{"formula": "orthorhombic CMo2", "case": "O at the C position, 1 in 8", "xc": "r²SCAN", "lattice parameter a [angstrom]": 4.736, "unit cell dimension b [angstrom]": 6.071, "lattice constant c [angstrom]": 5.203, "mean dopant–neighbour distance over the 6 closest atoms [angstrom]": 2.159, "ΔV_atom/V_atom [%]": 0.133}
{"formula": "palladium tantalum telluride PdTa2Te6", "sg": "C2/m, monoclinic", "case": "2D sheet, 1 layer", "xc": "optPBE-vdW", "remark": "doubtful: it includes the strain energy of another functional's geometry", "formation energy per atom [eV/atom]": -0.22}
{"formula": "GeO4Zr", "sg": "I4_1/amd, tetragonal", "case": "(1 1 0) face, 9.5 Å film", "xc": "r2SCAN+rVV10", "surface formation energy [J/m²]": 1.49}
{"formula": "iron zirconium bromide FeZrBr6", "sg": "C2/m, monoclinic", "case": "S at the Br position (site 2 of 2), 1 in 24", "xc": "LDA", "remark": "doubtful: the run may have ended in a false, metastable or unconverged electronic or spin state", "largest single-site spin moment (m_max) [μ_B]": 3.350}
{"formula": "lead oxide PbO2", "sg": "I4/m, tetragonal", "xc": "rev-vdW-DF2", "remark": "doubtful: it includes the strain energy of another functional's geometry", "formation energy per atom [eV/atom]": -0.95, "lab value": "PbO2 (tetragonal, P42/mnm): formation enthalpy = -276.6 kJ/mol, or -0.9556 eV/atom (293 K)"}
{"formula": "W2Pd intermetallic", "sg": "P4/nmm, tetragonal", "xc": "vdW-DF2", "electronic DOS in a window of about ±0.4 eV centered on the Fermi energy [states/eV per atom]": 0.837}
{"formula": "Sr4SbTe2Cl", "sg": "I4/mmm", "xc": "SevenNet-0 (machine-learned potential)", "formation energy per atom [eV/atom]": -1.65}
{"formula": "F18GeSn2Sr3", "sg": "R32, rhombohedral", "xc": "GGA-PBEsol", "electron effective mass [m_e]": 0.72}
{"formula": "niobium vanadium carbide Nb2VC2", "sg": "C2/m, monoclinic", "case": "(0 0 1) face, 16.5 Å film", "xc": "HSE06", "remark": "doubtful: it includes the strain energy of another functional's geometry", "surface formation energy [J/m²]": 2.80}
{"formula": "La2Cu2Ga", "sg": "P4/mbm", "xc": "GGA-PBEsol", "volume [A^3/atom]": 21.9}
{"formula": "TiGeO4", "sg": "C2/m", "xc": "r2SCAN+D3(BJ)", "volume [A^3/atom]": 10.8}
{"formula": "actinium zinc manganese oxide Ac2ZnMnO6", "sg": "C2/m, monoclinic", "xc": "GGA-PBEsol", "largest single-site spin moment (m_max) [μ_B]": 2.490}
{"formula": "BaZnAl2 intermetallic", "sg": "R-3m, rhombohedral", "case": "(11-20) face, 6.5 Å film", "xc": "r2SCAN+D3(BJ)-ATM", "electronic DOS in a window of about ±0.2 eV centered on the Fermi energy [states/eV per atom]": 0.528}
{"formula": "hafnium nickel silicide Hf2NiSi3", "sg": "Fmmm, orthorhombic", "xc": "HSE06", "calculated energy band gap [eV]": 0.00}
{"formula": "BSeTa", "sg": "R-3m, rhombohedral", "case": "neutral vacancy on the Ta sublattice, 24-atom cell", "xc": "r2SCAN+rVV10+SOC", "electronic DOS in a window of about ±0.4 eV centered on the Fermi energy [states/eV per atom]": 0.298}
{"formula": "Mg5STe4", "sg": "I-4m2, tetragonal", "xc": "GGA-PBEsol", "electron effective mass [m_e]": 0.20}
{"formula": "TaW3Se7Te", "sg": "P3m1", "case": "neutral Se vacancy (site 6 of 7), 48-atom cell", "xc": "r2SCAN+rVV10", "electronic DOS in a window of about ±0.4 eV centered on the Fermi energy [states/eV per atom]": 0.262}
{"formula": "Bi2Sb2STe5", "sg": "P2/m", "case": "sheet, 2 layers", "xc": "HSE06+D3", "cleaving energy [J/m²]": 0.26}
{"formula": "MgZr2Ti intermetallic", "sg": "P4/mmm, tetragonal", "case": "neutral Ti self-interstitial, 36-atom cell, from the pure elements", "xc": "SOGGA", "remark": "doubtful: it includes the strain energy of another functional's geometry", "formation energy [eV]": 1.78}
{"formula": "MgAu2Sn intermetallic", "sg": "P4/mmm, tetragonal", "case": "neutral Mg-on-Sn antisite, 32-atom cell", "xc": "HSE06", "electronic DOS in a window of about ±0.4 eV centered on the Fermi energy [states/eV per atom]": 0.279}
{"formula": "LaMgNO", "sg": "Pca2_1, orthorhombic", "case": "(1 0 0) face, 11.4 Å film", "xc": "HISS", "calculated E_g (direct) [eV]": 2.950}
{"formula": "nickel platinum oxide NiPt3O8", "sg": "P-3m1, trigonal", "xc": "BEEF-vdW", "remark": "doubtful: it relaxed to a cell whose proportions differ from the given one's by over 8%", "formation energy per atom [eV/atom]": -0.51}
{"formula": "CHfNZr", "sg": "P3m1, trigonal", "case": "Ta at the Hf position (next to 6 C), 1 in 8", "xc": "r²SCAN", "lattice parameter a [angstrom]": 3.206, "lattice constant c [angstrom]": 10.97, "mean dopant–neighbour distance over the 6 closest atoms [angstrom]": 2.269, "ΔV_atom/V_atom [%]": -0.903}
{"formula": "CsCl-type SeTh", "xc": "HSE06", "electronic DOS in a window of about ±0.2 eV centered on the Fermi energy [states/eV per atom]": 0.283, "mean carrier speed at the Fermi energy [10⁵ m/s]": 9.406}
{"formula": "Pd5Sn intermetallic", "sg": "R32, rhombohedral", "xc": "r²SCAN", "formation energy per atom [eV/atom]": -0.35}
{"formula": "Ga2NP", "case": "(110) thin film, about 9 Å thick (on the ordered crystal's own axes), with As for the outermost P", "xc": "GGA-PBEsol", "mean nearest-neighbour distance [angstrom]": 2.012, "vertical distance between the top and bottom atoms [angstrom]": 8.244, "minimum distance d_min from a substitution site to any atom in the rest of the slab [angstrom]": 2.344}
{"formula": "S2Se6TaW3", "sg": "P-6m2, hexagonal", "xc": "rVV10", "elastic constant C33 [GPa]": 57.54, "elastic constant C44 [GPa]": 11.82, "VRH Poisson's ratio": 0.254}
{"formula": "Ge2STe", "sg": "P2_1/m, monoclinic", "xc": "HSE06", "lattice parameter a [angstrom]": 5.980, "unit cell dimension b [angstrom]": 4.018, "lattice constant c [angstrom]": 8.352, "density ρ [g/cm³]": 5.101, "mean nearest-neighbour distance [angstrom]": 2.579, "β (conventional cell) [degrees]": 98.46}
{"formula": "lead cadmium tin sulfide Pb2CdSn2S5", "sg": "R-3m, rhombohedral", "xc": "GGA-PBEsol", "elastic constant C44 [GPa]": 33.30, "VRH Poisson's ratio": 0.320, "longitudinal sound velocity v_l (polycrystalline) [km s⁻¹]": 3.918, "transverse wave speed c_T in a polycrystalline solid [km s⁻¹]": 2.015, "Debye temperature from elastic constants [K]": 234.0}
{"formula": "calcium aluminum fluoride CaAlF6", "sg": "Fm-3m, cubic", "case": "(0 0 1) face, 12.1 Å film", "xc": "r2SCAN-L", "work function [eV]": 9.19}
{"formula": "C2Sn2TiZr3", "sg": "P3m1, trigonal", "xc": "HSE06", "electronic DOS in a window of about ±0.4 eV centered on the Fermi energy [states/eV per atom]": 0.329}
{"formula": "Al6AsSb5", "sg": "Cm, monoclinic", "case": "Te at the Sb position (site 4 of 5), 1 in 30", "xc": "r²SCAN", "calculated largest spacing between adjacent energy levels near the Fermi level [eV]": 1.261, "calculated electronic gap between occupied and empty levels [eV]": 0.000}